DFT results

Ru (P63/mmc), F-O pair (F off-centre on a vacant Ru site and interstitial O), 96-site supercell | PBEsol on rescaled r2SCAN geometries (remark: not checked against measurements; may include binding to the vacancy beside F; the interaction reaches far, so further shells and periodic images may matter; only an order of magnitude, with no vibrational entropy) | log10 of the equilibrium pairing constant (the pairs' concentration over the product of the lone atoms', all per host atom, in dilute solution at 100 °C) 30.2 | log10 of the equilibrium pairing constant (the pairs' concentration over the product of the lone atoms', all per host atom, in dilute solution at 400 °C) 16.6
Cu (Fm-3m), Co-F pair (Co on Cu's site and F on Cu's site), 108-site supercell | PBEsol on rescaled r2SCAN geometries (remark: not checked against measurements; only an order of magnitude, with no vibrational entropy) | log10 of the equilibrium pairing constant (the pairs' concentration over the product of the lone atoms', all per host atom, in dilute solution at 100 °C) 0.6 | log10 of the equilibrium pairing constant (the pairs' concentration over the product of the lone atoms', all per host atom, in dilute solution at 400 °C) 0.5